Computed values

IrCoNi₂Si₈ in R3̄m, no. 166 (P = 6 GPa) was studied in PBEsol, where its density of electronic states g(E) within roughly 0.4 eV on either side of the Fermi level equals 0.196 states/eV per atom. Within r2SCAN, CoCd2 in Fddd is found to have a density of electronic states g(E) within roughly 0.4 eV on either side of the Fermi level of 0.490 states/eV per atom, a spin polarisation in the vicinity of the Fermi level of -35.14 % and a largest local spin magnetic moment μ_spin of 1.543 Bohr magnetons.